First-principles data

Task: estimate the HSE06+D3 result for In1 Ni1 Sb2 [I4̄2d].
Answer: volume 25 Å³/atom

Q: What does RPBE give for the Cd4 Hf6 N3 Tl2(101) surface [C2/m] (slab: large)?
A: The adsorption energy of O by RPBE is -1.92 eV.

Task: estimate the r2SCAN result for YCo14Ni6Al2B6 [R3m].
Answer: largest atomic moment 1.62 μB, magnetisation 0.85 T, size of the spin polarisation at Fermi level 39 % and lead of parallel spins over the best other order 20 meV per magnetic atom

Q: What does r2SCAN+U give for SrMn4(PO4)6 [C2]?
A: The volume is 13 Å³/atom.

Q: What does r2SCAN give for Cs1 Ir1 La1 Si4 [Cmcm]?
A: The density is 5.88 g/cm³, the cohesive energy is 4.92 eV/atom and the states at Fermi level is 0.299 per eV per atom.

Q: What does r2SCAN give for O49 Ti24 [Amm2]?
A: The density is 4.25 g/cm³, the energy above competing phases is 42 meV/atom and the cohesive energy is 6.69 eV/atom.

Task: estimate the r2SCAN result for O3 Sr1 Ta1 [I4/mcm].
Answer: energy of formation -3.1 eV/atom

Q: What does r2SCAN give for Nb9 Ni11 Sn11 [C2]?
A: The bulk modulus is 139 GPa.

Q: What does r2SCAN+rVV10 give for the (100) surface of In8As7NS32 [P-4]?
A: The surface energy is 0.4 J/m2.

Task: estimate the r2SCAN+rVV10 result for Ge1 Te3 [P3̄m1].
Answer: energy of formation 0.1 eV/atom

Task: estimate the r2SCAN result for Ga2 Te3 [Imm2].
Answer: energy of formation -0.4 eV/atom
Experimentally, Ga2 Te3 (α, F-43m) has a formation enthalpy of -239 kJ/mol, or -0.495 eV/atom.

Q: What does r2SCAN give for Al1 La1 Pd4 [P4/mmm]?
A: The volume is 17 Å³/atom.

Q: What does r2SCAN give for Dy1 Na2 O6 Re1 [P2₁/c]?
A: The bulk modulus is 99 GPa.

Task: estimate the r2SCAN result for the Ag2 Ti1 V4 W1(001) surface [P4/nmm].
Answer: work function 4.4 eV

Task: estimate the HSE06, as a correction to r2SCAN+U+rVV10 result for the (001) surface of WSiO5 [P4/n].
Answer: ionisation energy by HSE06 9.93 eV and electron affinity by HSE06 at the most stable face 5.12 eV

Q: What does r2SCAN give for the Ge3 Hf1 Mn1 V2 Zr2(001) surface [Pmmn]?
A: The surface energy is 2.0 J/m2.

Task: estimate the r2SCAN result for Al1 Cu8 Gd1 Mg3 Se12 Si3 Te4 [Pm].
Answer: density 5.11 g/cm³, energy above competing phases 76 meV/atom and cohesive energy 3.68 eV/atom

Q: What does r2SCAN+rVV10 give for Al2 Fe1 Te4 [R3̄m]?
A: The net moment is 0.0 μB/atom.

Q: What does r2SCAN+D4 give for Ta6SeS [P4mm]?
A: The bulk modulus is 90 GPa.

Task: estimate the r2SCAN+rVV10 result for the Cu3 Ta1 Te4(012) surface [Fmm2] (remark: may be polar).
Answer: surface energy 0.6 J/m2

Task: estimate the r2SCAN result for Ca2 Ga1 Ir3 [R3̄m].
Answer: density 11.31 g/cm³, energy above competing phases 18 meV/atom, cohesive energy 5.32 eV/atom and states at Fermi level 0.65 per eV per atom

Q: What does HSE06 give for Al3 In1 N4 [Cm]?
A: The computed least direct gap is 3.51 eV and the computed band gap with spin-orbit coupling is 3.51 eV.

Task: estimate the the study of doping limits (r2SCAN, against HSE06's band edges) result for Na2 S8 Sn2 Zn3 [P4̄].
Answer: p-type doping limit above the valence-band top 0.96 eV, n-type doping limit below the conduction-band bottom 0.64 eV and lower doping limit 0.64 eV

Task: estimate the r2SCAN+rVV10 result for S2 Si1 [P4₂/nmc].
Answer: energy of formation -0.7 eV/atom
As measured, S2 Si1 (Ibam) has a formation enthalpy of -250.6 kJ/mol, or -0.8658 eV/atom (298 K).